First-principles data

gas-phase protolysis Rh(C2H4)2(acac) + HCOOH → Rh(C2H4)2(HCOO) + Hacac, Hacac: acetylacetone (enol), acac: acetylacetonate by ωB97M-V//ωB97X-D3(BJ) => Eckart transmission coefficient for the highest-energy transition state at 100 °C 1, Eckart transmission coefficient for the highest-energy transition state at 200 °C 1, Eckart transmission coefficient for the highest-energy transition state at 300 °C 1, Eckart transmission coefficient for the highest-energy transition state at 400 °C 1
homogeneous gas reaction in which WOF4 and Zn(C2H5)2 swap ligands to yield WO(C2H5)F3 and Zn(C2H5)F by ωB97M-V//ωB97X-D3(BJ) (ωB97X-V for some structures) => Eckart transmission coefficient for the highest-energy transition state at 100 °C 1, Eckart transmission coefficient for the highest-energy transition state at 200 °C 1, Eckart transmission coefficient for the highest-energy transition state at 300 °C 1, Eckart transmission coefficient for the highest-energy transition state at 400 °C 1
the gas-phase oxidative addition Ru(CH2CHCHCH2)(CO)2 + HCl → RuH(CH2CHCHCH2)Cl(CO)2 by ωB97M-V//ωB97X-D3(BJ) => Eckart transmission coefficient for the highest-energy transition state at 100 °C 1, Eckart transmission coefficient for the highest-energy transition state at 200 °C 1, Eckart transmission coefficient for the highest-energy transition state at 300 °C 1, Eckart transmission coefficient for the highest-energy transition state at 400 °C 1
homogeneous gas reaction in which TiI4 and SiH(CH3)3 swap ligands to yield TiHI3 and SiI(CH3)3 by ωB97M-V//ωB97X-D3(BJ) => Eckart transmission coefficient for the highest-energy transition state at 100 °C 1, Eckart transmission coefficient for the highest-energy transition state at 200 °C 1, Eckart transmission coefficient for the highest-energy transition state at 300 °C 1, Eckart transmission coefficient for the highest-energy transition state at 400 °C 1
SnCl3 + SiH3Cl abstraction channel of the gas-phase SnCl4 + SiH3 reaction by ωB97M-V//ωB97X-D3(BJ) => Eckart transmission coefficient for the highest-energy transition state at 100 °C 1, Eckart transmission coefficient for the highest-energy transition state at 200 °C 1, Eckart transmission coefficient for the highest-energy transition state at 300 °C 1, Eckart transmission coefficient for the highest-energy transition state at 400 °C 1
homogeneous gas reaction in which MoO2Br2 and SiH2Cl2 swap ligands to yield MoO2BrCl and SiH2BrCl by ωB97M-V//ωB97X-D3(BJ) => Eckart transmission coefficient for the highest-energy transition state at 100 °C 1, Eckart transmission coefficient for the highest-energy transition state at 200 °C 1, Eckart transmission coefficient for the highest-energy transition state at 300 °C 1, Eckart transmission coefficient for the highest-energy transition state at 400 °C 1
gas-phase silylation reaction SiH2Cl2 + Si2H6 → SiH3SiHCl2 + SiH4 by ωB97M-V//ωB97X-D3(BJ) => Eckart transmission coefficient for the highest-energy transition state at 100 °C 1.1, Eckart transmission coefficient for the highest-energy transition state at 200 °C 1, Eckart transmission coefficient for the highest-energy transition state at 300 °C 1, Eckart transmission coefficient for the highest-energy transition state at 400 °C 1
the gas-phase abstraction Ru(chd)(CO)3 + H → Ru(cyclo[CH2CHCHCHCHCH])(CO)3 + H2, chd: 1,3-cyclohexadiene by ωB97M-V//ωB97X-D3(BJ) => Eckart transmission coefficient for the highest-energy transition state at 100 °C 2.7, Eckart transmission coefficient for the highest-energy transition state at 200 °C 1.9, Eckart transmission coefficient for the highest-energy transition state at 300 °C 1.5, Eckart transmission coefficient for the highest-energy transition state at 400 °C 1.4
homogeneous gas reaction in which SiH(CH3)3 and SiH2Cl2 swap ligands to yield SiCl(CH3)3 and SiH3Cl by ωB97M-V//ωB97X-D3(BJ) => Eckart transmission coefficient for the highest-energy transition state at 100 °C 1, Eckart transmission coefficient for the highest-energy transition state at 200 °C 1, Eckart transmission coefficient for the highest-energy transition state at 300 °C 1, Eckart transmission coefficient for the highest-energy transition state at 400 °C 1
homogeneous gas reaction in which MoOF4 and Si2H6 swap ligands to yield MoH(O)F3 and SiH3SiH2F by ωB97M-V//ωB97X-D3(BJ) (ωB97X-V for some structures) => Eckart transmission coefficient for the highest-energy transition state at 100 °C 1, Eckart transmission coefficient for the highest-energy transition state at 200 °C 1, Eckart transmission coefficient for the highest-energy transition state at 300 °C 1, Eckart transmission coefficient for the highest-energy transition state at 400 °C 1
gas-phase reaction Si(OCH3)3(CH2CH2CH3) + cyclo[CH2SiH2CH2SiH2] → Si(OCH3)2(CH2CH2CH3)(CH2SiH2CH2SiH2OCH3), second reactant: a molecular model of a carbosilane ring of two Si; surface modeled: a low-k organosilicate by ωB97M-V//ωB97X-D3(BJ) => Eckart transmission coefficient for the highest-energy transition state at 100 °C 1, Eckart transmission coefficient for the highest-energy transition state at 200 °C 1, Eckart transmission coefficient for the highest-energy transition state at 300 °C 1, Eckart transmission coefficient for the highest-energy transition state at 400 °C 1